{"compound": "α-cristobalite SiO₂(101) surface with a single-silanol density of 4.9 nm⁻²", "system": "bis(cyclopentadienyl)ruthenium adsorbed, cell footprint 1.63 nm², gas pressure set to 10 Pa", "method": "transition-state theory on rev-vdW-DF2//r2SCAN+rVV10", "remark": "not checked against measurements", "log10 of the fractional coverage of physisorbed or chemisorbed intact molecules in equilibrium with the gas at 250 °C, not counting reactions": -6.9}
{"compound": "bare copper(111)", "system": "bis(ethylcyclopentadienyl)ruthenium adsorbed on a full inhibitor layer of p-toluidine (bound by toluidine → C7H8N* + ½ H2; 4.0 per nm²), cell footprint 1.48 nm², gas pressure set to 10 Pa", "method": "transition-state theory on optB88-vdW//r2SCAN+rVV10", "remark": "not checked against measurements; with estimated vibrations", "log10 of the fractional coverage of physisorbed or chemisorbed intact molecules in equilibrium with the gas at 250 °C, not counting reactions": -7.3}
{"compound": "amorphous Si3N4 with 4.3 NH2 and 4.3 NH per nm², carrying the product of N-H* + MoCp2H2 → N-MoH2(C5H5)* + CpH", "system": "H2 adsorbed, cell footprint 1.16 nm², gas pressure set to 10 Pa", "method": "transition-state theory on optB88-vdW//r2SCAN+rVV10", "remark": "not checked against measurements; includes a rearrangement of the surface; one patch of a glass that a learned potential made; the slab has a lower form", "log10 of the fractional coverage of physisorbed or chemisorbed intact molecules in equilibrium with the gas at 250 °C, not counting reactions": -9.7}
{"compound": "bare tungsten(110)", "system": "dichlorobis(cyclopentadienyl)hafnium adsorbed on a full inhibitor layer of aniline (bound by aniline → C6H6N* + ½ H2; 2.7 per nm²), cell footprint 1.48 nm², gas pressure set to 10 Pa", "method": "transition-state theory on r2SCAN+rVV10", "remark": "not checked against measurements; with estimated vibrations", "log10 of the fractional coverage of physisorbed or chemisorbed intact molecules in equilibrium with the gas at 250 °C, not counting reactions": -5.8}
{"compound": "a-Ta₂O₅ with an OH site density of 4.7 sites/nm²", "system": "H2O adsorbed on a full inhibitor layer of ethanol (bound by EtOH + OH* → C2H5O* + H2O; 4.7 per nm²), cell footprint 1.27 nm², gas pressure set to 10 Pa", "method": "transition-state theory on r2SCAN+rVV10", "remark": "this method missed its lab check on layers' densities and losses; one patch of a glass that a learned potential made; the slab has a lower form", "log10 of the fractional coverage of physisorbed or chemisorbed intact molecules in equilibrium with the gas at 250 °C, not counting reactions": -5.9}
{"compound": "a-HfO₂ with an OH site density of 6.7 sites/nm²", "system": "H2O adsorbed on a full inhibitor layer of HCOOH (bound by HCOOH + OH* → CHO2* + H2O; 6.7 per nm²), cell footprint 1.19 nm², gas pressure set to 10 Pa", "method": "transition-state theory on rev-vdW-DF2//r2SCAN+rVV10", "remark": "r2SCAN+rVV10 missed its lab check on layers' densities and losses; one patch of a glass that a learned potential made", "log10 of the fractional coverage of physisorbed or chemisorbed intact molecules in equilibrium with the gas at 250 °C, not counting reactions": -7.0}
{"compound": "amorphous TiO₂ at a coverage of 4.1 OH/nm² after conversion of one O-H* site to O-Mo(NMe₂)₃* by Mo(NMe₂)₄ with release of HNMe₂", "system": "H2 adsorbed, cell footprint 1.46 nm², gas pressure set to 10 Pa", "method": "transition-state theory on HSE06-D3(BJ)//r2SCAN+rVV10", "remark": "not checked against measurements; one patch of a glass that a learned potential made; the precursor's own reaction is doubtful", "log10 of the fractional coverage of physisorbed or chemisorbed intact molecules in equilibrium with the gas at 250 °C, not counting reactions": -7.4}
{"compound": "bare TiN(100)", "system": "tricarbonyl(trimethylenemethane)ruthenium adsorbed on a full inhibitor layer of benzoic acid (bound by PhCOOH → C7H5O2* + ½ H2; 5.6 per nm²), less one molecule per cell,, 1.78 nm² cell, gas at 10 Pa", "method": "transition-state theory on optB88-vdW//r2SCAN+rVV10", "remark": "not checked against measurements; with estimated vibrations", "log10 of the fractional coverage of physisorbed or chemisorbed intact molecules in equilibrium with the gas at 250 °C, not counting reactions": -9.5}
{"compound": "bare ruthenium(0001)", "system": "RuO4 adsorbed on a full inhibitor layer of diethyl sulfide (bound by Et2S → C2H5S* + C2H5*; 2.5 per nm²), less one molecule per cell,, cell footprint 1.57 nm², gas pressure set to 10 Pa", "method": "transition-state theory on rev-vdW-DF2//r2SCAN+rVV10", "remark": "not checked against measurements; a structure isn't fully relaxed; with estimated vibrations", "log10 of the fractional coverage of physisorbed or chemisorbed intact molecules in equilibrium with the gas at 250 °C, not counting reactions": 0.0}
{"compound": "amorphous MoO₃ surface bearing 4.1 OH groups per square nanometer, a model of the native oxide on Mo metal", "system": "H2 adsorbed on a full inhibitor layer of ethanol (bound by EtOH + OH* → C2H5O* + H2O; 3.4 per nm²), cell footprint 1.46 nm², gas pressure set to 10 Pa", "method": "transition-state theory on optB88-vdW//r2SCAN+rVV10", "remark": "r2SCAN+rVV10 missed its lab check on layers' densities and losses; one patch of a glass that a learned potential made", "log10 of the fractional coverage of physisorbed or chemisorbed intact molecules in equilibrium with the gas at 250 °C, not counting reactions": -7.9}
{"compound": "Si(100)-(2×1), with one H on each dimer atom, carrying the product of Ru(dmbd)(CO)3 → Ru(dmbd)(CO)2* + CO", "system": "H2 adsorbed, cell footprint 1.18 nm², gas pressure set to 10 Pa", "method": "transition-state theory on ωB97M-V//r2SCAN+rVV10", "remark": "not checked against measurements", "log10 of the fractional coverage of physisorbed or chemisorbed intact molecules in equilibrium with the gas at 250 °C, not counting reactions": -7.2}
{"compound": "bare Mo(110)", "system": "MoO2Cl2 adsorbed on a full inhibitor layer of octylphosphonic acid (bound by OctPO3H2 → PC8H18O3* + ½ H2; 5.9 per nm²), less one molecule per cell,, 1.54 nm² cell, gas at 10 Pa", "method": "transition-state theory on optB88-vdW//r2SCAN+rVV10", "remark": "not checked against measurements; it binds more strongly between the inhibitors; the reference layer relaxed to a lower form; with estimated vibrations", "log10 of the fractional coverage of physisorbed or chemisorbed intact molecules in equilibrium with the gas at 400 °C, not counting reactions": -6.0}